Computed values

Calculations on an Ir dopant on a Rh site in Zr2NbRh (space group P4/mmm, tetragonal) (1 of 8 replaced) with r²SCAN-L yield an electronic density of states near the Fermi level (within about 0.4 eV) of 1.003 states/eV per atom. Calculations on a neutral vacancy on the Sc sublattice in Sc2TiZnN (space group P4/mmm, tetragonal) (supercell of 30 atoms) with hybrid DFT (HSE06) yield an electronic density of states near the Fermi level (within about 0.4 eV) of 0.427 states/eV per atom. With DFT (r2SCAN), we obtain for a neutral O interstitial in Hf4GePN2 (space group P-6m2) (32-atom cell) an electronic density of states near the Fermi level (within about 0.4 eV) of 0.295 states/eV per atom. Calculations on Bi substituting for Pt (next to 1 S, 1 Se and 4 Te) in Pt4SSe4Te3 (space group P1) (1 in 8) with rVV10 yield an electronic density of states near the Fermi level (within about 0.4 eV) of 0.336 states/eV per atom. With r²SCAN+D3(BJ), we obtain for a neutral vacancy on the N sublattice in Ta4Al2CN (space group P-3m1, trigonal) (supercell of 32 atoms) an electronic density of states near the Fermi level (within about 0.4 eV) of 0.351 states/eV per atom. With HISS, we obtain for Ca2NbNi3As4 (space group P-4m2, tetragonal) an electronic density of states near the Fermi level (within about 0.4 eV) of 0.335 states/eV per atom. With DFT (r2SCAN), we obtain for Sc3InS (space group Pm-3m, cubic) an electronic density of states near the Fermi level (within about 0.4 eV) of 0.591 states/eV per atom. Calculations on the neutral H interstitial in In3AsS2 (space group Immm, orthorhombic) (supercell of 30 atoms) with DFT-PBEsol yield an electronic density of states near the Fermi level (within about 0.4 eV) of 0.262 states/eV per atom. With DFT-PBEsol, we obtain for In3Ga3N5As (space group Cm, monoclinic) an electronic density of states near the Fermi level (within about 0.4 eV) of 0.082 states/eV per atom. Calculations on Ir substituting for Ta (6-fold site) in Ta3B2 (space group P4/mbm) (1 in 18) with rMS-RPBEl yield an electronic density of states near the Fermi level (within about 0.4 eV) of 0.284 states/eV per atom. Calculations on Ta5NbC3Se6 (space group Cm, monoclinic) with HSE06+D3(BJ) yield an electronic density of states near the Fermi level (within about 0.4 eV) of 0.177 states/eV per atom and a mixing enthalpy with respect to R-3m Nb2CSe2 and R-3m Ta2CSe2 of -2.176 meV atom⁻¹. Calculations on a neutral vacancy on the Hf sublattice in HfMnIr2Co2Al2 (space group P-4m2, tetragonal) (supercell of 32 atoms) with N12 yield an electronic density of states near the Fermi level (within about 0.4 eV) of 0.585 states/eV per atom, a degree of spin polarisation around E_F of 18.40 %, a total spin magnetic moment of the cell of 19.2 Bohr magnetons and a maximum spin magnetic moment on a single atom of 3.063 Bohr magnetons. Calculations on a Zr dopant on a Ti site in TiTaCr4 (space group F-43m, cubic) (1 of 4 replaced) with DFT-PBEsol yield an electronic density of states near the Fermi level (within about 0.4 eV) of 0.782 states/eV per atom. Calculations on MnNi5Sb (space group P4/mmm, tetragonal) with DFT-PBEsol yield an electronic density of states near the Fermi level (within about 0.4 eV) of 0.924 states/eV per atom, a degree of spin polarisation around E_F of 26.45 % and a maximum spin magnetic moment on a single atom of 3.140 Bohr magnetons. Calculations on W substituting for Ta in Ta2Ni3Zn (space group P63/mmc) (1 in 12) with DFT-PBEsol yield an electronic density of states near the Fermi level (within about 0.4 eV) of 1.059 states/eV per atom. Calculations on BaAgSn (space group P4/nmm, tetragonal) with hybrid DFT (HSE06) yield an electronic density of states near the Fermi level (within about 0.4 eV) of 0.522 states/eV per atom.